Calculations on Ag5(PO4)Te (P4/nmm) with r2SCAN yield a centroid of the Ag-projected phonon DOS of 84 1/cm, a centroid of the P-projected phonon DOS of 600 1/cm, a centroid of the O-projected phonon DOS of 471 1/cm and a centroid of the Te-projected phonon DOS of 111 1/cm.

With r2SCAN, we obtain for Cs2LiLa(BO3)2 (Pbcm) a centroid of the Cs-projected phonon DOS of 70 1/cm, a centroid of the Li-projected phonon DOS of 442 1/cm, a centroid of the La-projected phonon DOS of 133 1/cm, a centroid of the B-projected phonon DOS of 893 1/cm and a centroid of the O-projected phonon DOS of 433 1/cm.

With r²SCAN+rVV10, we obtain for PdGeTeS2 (C2/m) a centroid of the Pd-projected phonon DOS of 142 1/cm, a centroid of the Ge-projected phonon DOS of 196 1/cm, a centroid of the Te-projected phonon DOS of 125 1/cm and a centroid of the S-projected phonon DOS of 251 1/cm.

With r2SCAN, we obtain for HfTiN2 (P4/mmm) a centroid of the Hf-projected phonon DOS of 153 1/cm, a centroid of the Ti-projected phonon DOS of 204 1/cm and a centroid of the N-projected phonon DOS of 508 1/cm.

Calculations on YFe2Si2 (I4/mmm) with r2SCAN yield a centroid of the Y-projected phonon DOS of 156 1/cm, a centroid of the Fe-projected phonon DOS of 199 1/cm and a centroid of the Si-projected phonon DOS of 322 1/cm.

With r²SCAN+U, we obtain for CrF2 (P21/c) a centroid of the Cr-projected phonon DOS of 236 1/cm and a centroid of the F-projected phonon DOS of 283 1/cm.

With r²SCAN+rVV10, we obtain for TlSmS2 (R-3m) a centroid of the Tl-projected phonon DOS of 44 1/cm, a centroid of the Sm-projected phonon DOS of 109 1/cm and a centroid of the S-projected phonon DOS of 208 1/cm.

Calculations on Tl6SeI4 (P4/mnc) with r²SCAN+rVV10 yield a centroid of the Tl-projected phonon DOS of 43 1/cm, a centroid of the Se-projected phonon DOS of 110 1/cm and a centroid of the I-projected phonon DOS of 61 1/cm.

With r2SCAN, we obtain for KClF6 (R-3) a centroid of the K-projected phonon DOS of 96 1/cm, a centroid of the Cl-projected phonon DOS of 469 1/cm and a centroid of the F-projected phonon DOS of 237 1/cm.

Calculations on La5Sn3Br (P63/mcm) with r2SCAN yield a centroid of the La-projected phonon DOS of 85 1/cm, a centroid of the Sn-projected phonon DOS of 94 1/cm and a centroid of the Br-projected phonon DOS of 120 1/cm.

With r2SCAN, we obtain for La2CuP2O (C2/m) a centroid of the La-projected phonon DOS of 124 1/cm, a centroid of the Cu-projected phonon DOS of 144 1/cm, a centroid of the P-projected phonon DOS of 247 1/cm and a centroid of the O-projected phonon DOS of 340 1/cm.

With r²SCAN+U+rVV10, we obtain for WBrCl3 (P-1) a centroid of the W-projected phonon DOS of 128 1/cm, a centroid of the Br-projected phonon DOS of 137 1/cm and a centroid of the Cl-projected phonon DOS of 193 1/cm.

With r2SCAN, we obtain for Na4TiO4 (P-1) a centroid of the Na-projected phonon DOS of 205 1/cm, a centroid of the Ti-projected phonon DOS of 383 1/cm and a centroid of the O-projected phonon DOS of 389 1/cm.

Calculations on AgCu2VSe4 (P-42m) with r2SCAN yield a centroid of the Ag-projected phonon DOS of 88 1/cm, a centroid of the Cu-projected phonon DOS of 147 1/cm, a centroid of the V-projected phonon DOS of 286 1/cm and a centroid of the Se-projected phonon DOS of 162 1/cm.

With r2SCAN, we obtain for TaIrSi (F-43m) a centroid of the Ta-projected phonon DOS of 165 1/cm, a centroid of the Ir-projected phonon DOS of 157 1/cm and a centroid of the Si-projected phonon DOS of 307 1/cm.

Calculations on o-DyMnO3 with r²SCAN+U yield a centroid of the Dy-projected phonon DOS of 133 1/cm, a centroid of the Mn-projected phonon DOS of 292 1/cm and a centroid of the O-projected phonon DOS of 419 1/cm.